When titanium nitride (TiN) (space group Fm-3m, cubic) (constant hydrostatic P = 4 GPa, tension ∥ [100], other σij relaxed, σ and ε referenced to the state under P alone) is calculated with DFT (r2SCAN), the volume change (at 1% tensile strain) is 0.7 %, the volume change (at 2.5% tensile strain) is 1.7 %, the volume change (at 5% tensile strain) is 3.3 % and the volume change (at 7.5% tensile strain) is 5.1 %.
We ran r2SCAN+rVV10//rev-vdW-DF2 on CH2CCHCCH_ad → CHCCHCCH_ad + H_ad on PtSi (011) (Si-terminated, axes b < a < c) (remark: the same calculation in rev-vdW-DF2 missed its lab check) and found that its activation barrier from the adsorbed reactant is 1.80 eV and its energy of the transition state relative to the gas-phase reactant is -1.99 eV.
When the reaction MoH(Cp)* → MoH* + (Cp)* on Si-terminated hexagonal MoSi2(10-11) is calculated with r2SCAN+rVV10//rev-vdW-DF2 (remark: the same calculation in rev-vdW-DF2 missed its lab check; the saddle has no imaginary mode on a rigid slab), the activation barrier from the adsorbed reactant is 2.94 eV.
We ran ωB97M-V//ωB97X-D3(BJ) on the gas-phase addition reaction of OsO4 with HCHO giving OsO2(HCOO)(OH) (remark: not checked against measurements) and found that its activation enthalpy at 298 K (from separated reactants, singlet path) is 105.2 kJ/mol.
When SiHF-Si bond cleavage on model Si(100) (edge of a Si10 cage, H caps, etchant: OH⁻, solvent: water) (3 added explicit waters, c(etchant) = 1 mol/L, along the associative path) is calculated with PBE0-D3(BJ)/SMD//B3LYP-D4 (remark: this method missed its lab check), the Gibbs energy of the reactant complex relative to the separated reactants (25 °C) is 47.1 kJ/mol, the Gibbs energy of the first intermediate relative to the separated reactants (adduct, 25 °C) is -20.3 kJ/mol, the Gibbs energy of the second intermediate relative to the separated reactants (with the bond broken and a new group on the center, 25 °C) is -15.7 kJ/mol, the Gibbs energy of the third transition state relative to the separated reactants (H transfer, 25 °C) is -7.0 kJ/mol and the Gibbs energy of the product complex relative to the separated reactants (25 °C) is -76.9 kJ/mol.
When substitutional zirconium in diamond-cubic germanium (uncharged defect, zirconium relaxed away from the ideal site) is calculated with hybrid DFT (HSE06) (remark: from a small supercell, whose images affect the defect strongly), the distance from Zr to Ge (the 3 nearest Ge among the neighbors of Zr and of its starting site) is 2.57 Å, the stretching force constant between Zr and Ge (the 3 nearest Ge among the neighbors of Zr and of its starting site) is 9.9 eV/Å², the distance from Zr to Ge (the 4th nearest Ge among the neighbors of Zr and of its starting site) is 2.92 Å, the stretching force constant between Zr and Ge (the 4th nearest Ge among the neighbors of Zr and of its starting site) is 2.7 eV/Å², the distance from Zr to Ge (the 5th to 7th nearest Ge among the neighbors of Zr and of its starting site) is 3.25 Å and the stretching force constant between Zr and Ge (the 5th to 7th nearest Ge among the neighbors of Zr and of its starting site) is 0.7 eV/Å².
When a Si atom (bonded to 4 O at 1.61 to 1.63 Å; 2.4 Å into the amorphous SiO2 from the Si/SiO2 interface at the channel's lower face) in a stack of (110) silicon with HfO2 over an interlayer of SiO2 is calculated with hybrid DFT (HSE06) (remark: one small model of the interface), the intrinsic-atomic-orbital (IAO) charge of Si (ground state) is 1.81 e.
When trimethoxy(phenyl)silane adsorbed on a-HfO2 with an OH site density of 6.7 sites/nm² (simulation cell cross-section 1.19 nm²) is calculated with optB88-vdW//r2SCAN+rVV10 (remark: not checked against measurements; includes a surface proton's move; one patch of a glass that a learned potential made), the molecular adsorption energy (negative if bound) is -1.63 eV.
We ran ωB97M-V/SMD//B3LYP-D4 with no outer waters on the aqueous conversion of [CeF2(H2O)6]⁺ (dodecahedral, doublet) to [CeF2(H2O)5]⁺ (pentagonal bipyramidal, doublet) (atom balance closed with H2O(liq)) (remark: not checked against measurements) and found that its standard Gibbs energy change at 25 °C is 3.5 kJ/mol.
We ran RPBE on Au on Ti's site next to a vacancy of Ti in α-Ti (space group P63/mmc) (in the lowest form on its migration path) and found that its local moment on the solute is 0.0 μB and its change in the total moment from the defect is 0.0 μB.
We ran optB88-vdW on rev-vdW-DF2 geometries on an ordered monolayer of the phosphonic acid C12H11O3P (R-PO(OH)2 → RPO3H* + ½ H2, R = biphenyl-4-yl) on (100) face of bare copper (remark: not checked against measurements; a small difference, which magnifies errors) and found that its reaction energy per added molecule (on going from 3.94 to 4.51 per nm², negative if favourable) is -2.3 eV.
We ran DFT-PBEsol on polar orthorhombic (Pca21) HfO2 with Ba on 3.12% of the cation sites and compensating vacancies on 1.56% of the O sites ((111) film, equibiaxial strain +3%, one SQS realization, cell contents Hf31BaO63) (remark: not checked against measurements) and found that its calculated band gap (counting any defect levels) is 4.0 eV.